Computed values

Calculations on tungsten replacing copper in delafossite CuInO2 (R-3m) (substituted fraction x = 1/7) with AM05 (remark: doubtful: it includes the strain energy of another functional's geometry) yield a substitutional energy of 2.17 eV.

Calculations on gallium replacing titanium in TiS2 (I41/amd) (substituted fraction x = 1/8) with DFT (r2SCAN) yield a substitutional energy of 3.83 eV.

Calculations on Ru3PtNi2 (Pmma) with HSEsol yield a theoretical band-gap energy of 0.00 eV.

With DFT (PBEsol), we obtain for a (110)-oriented surface of TiIrPdCu (F-43m) (thickness t = 8.5 Å) (remark: doubtful: the cells may differ in a second way, such as a distortion that only some of them made, so their differences needn't come from the stated change) an electron work function of 4.63 eV.

With DFT (r2SCAN), we obtain for a neutral vacant strontium site (6-fold site) in Sr4Te3 (R-3m) (28 atoms/cell) a mean radial shift ⟨Δr⟩ of the defect's first neighbours (negative if inward) of 0.053 Å and a maximum host-atom displacement of 0.216 Å.

With hybrid DFT (HSE06), we obtain for Sr8Ag (I4/mmm) a theoretical band-gap energy of 0.00 eV.

Calculations on barium replacing thorium in Th2Al2C3 (Pnnm) (substituted fraction x = 1/8) with r²SCAN+SOC yield an average DOS within approximately ±0.4 eV of the Fermi level of 0.287 states/eV per atom.

With DFT (r2SCAN), we obtain for a neutral vacant boron site in YPd3AuB (P-31m) (36 atoms/cell) a mean radial shift ⟨Δr⟩ of the defect's first neighbours (negative if inward) of -0.016 Å and a maximum host-atom displacement of 0.125 Å.

With DFT (PBEsol), we obtain for Hf7ZrFe2Ni2As4 (Cm) an average DOS within approximately ±0.4 eV of the Fermi level of 0.724 states/eV per atom and a Zr4FeNiAs2–Hf4FeNiAs2 mixing energy (Pm endmembers as reference) of 4.300 meV per atom.

Calculations on Ge3C2 (Imm2) with DFT (LDA) yield a cell volume per atom of 13.5 Å3/atom.

With DFT (r2SCAN), we obtain for HfZrMoZn (P4mm) an average DOS within approximately ±0.4 eV of the Fermi level of 0.825 states/eV per atom.

With HISS, we obtain for a (110)-oriented surface of cubic MgO2 (thickness t = 6.8 Å) an electron affinity (EA) of 1.81 eV.

Calculations on Mg2ZnHgTe4 (Pm) with DD-RSH-CAM yield a theoretical band-gap energy of 2.16 eV.

With PET-MAD-S 1.6 (machine-learned potential), we obtain for Cs3H2F (Immm) a K0 of 12 GPa.

Calculations on YAgSe2 (P-421m) with hybrid DFT (HSE06) yield a theoretical band-gap energy of 1.86 eV.

Calculations on InGa5Al2As8 (C2) with PET-OMat-S (machine-learned potential) yield a K0 of 59 GPa.

With DFT (LDA), we obtain for an atomically thin sheet of VSn2S4Se2 (C2/m) (1-layer-thick film) an electron work function of 6.05 eV.

With DFT (LDA), we obtain for FeNiSe4 (C2/m) a magnetization M of 0.20 μB/atom.

Calculations on P substituting for S (next to 4 Hg) in Hg3ZnS2Se2 (Pmm2) (1 in 8) with DFT (r2SCAN) yield a substitutional energy of 1.39 eV.

With PET-OMAD-S (machine-learned potential), we obtain for the (100) surface of Ru2Si (C2/m) (4.9 Å film) a γ_surf of 2.80 J/m2.

With DFT (r2SCAN), we obtain for a neutral Mg-on-In antisite in Mg3Pt3In2 (P63/mcm) (32-atom cell, from the pure elements) a formation energy of -0.60 eV.

Calculations on a neutral vacant aluminum site (site 2 of 6) in YInAl6N8 (Pm) (32 atoms/cell) with DFT (r2SCAN) yield a net magnetic moment of the simulation cell (spin only) of 3 μB and a largest single-site spin moment (m_max) of 0.621 μB.

Calculations on ScCu2AlGa2 (Cccm) with hybrid DFT (HSE06) yield an average DOS within approximately ±0.4 eV of the Fermi level of 0.244 states/eV per atom and a maximum zone-centre vibrational frequency of the computational cell of 418.3 cm^-1.

With DFT (PBEsol), we obtain for Ca3Ag6SnSi5 (Fmm2) a formation energy from the elements of -0.34 eV per atom.